First-principles data

| Compound | Symmetry | Method | Mean atomic volume [A^3/atom] |
|---|---|---|---|
| Pd1 Pt1 Si2 | P2<sub>1</sub>/m, no. 11 | r2SCAN | 15 |